First-principles data

compound & symmetry & case & functional & formation enthalpy [eV] \\
\hline
NiPd2AlSi2 & Pnma & neutral Ni vacancy, Ni-rich & r²SCAN & 2.1 \\